First-principles data

PBEsol run on Ag2InBSe4 [I-4] finished: conduction-band effective mass = 0.07 m₀
r2SCAN run on Nb₂Ru₃In [P4/mmm, No. 123] finished: average DOS within approximately ±0.2 eV of the Fermi level = 0.826 states/eV per atom
PBEsol run on ordered Ba₀.₇₅Sr₀.₂₅ (001) surface [Cmcm, No. 63], thickness t = 6.8 Å finished: WF = 2.46 eV
MS1 run on InAl4P4As [Imm2], (100) surface, 7.9 Å film finished: conduction band minimum below the vacuum level = 4.09 eV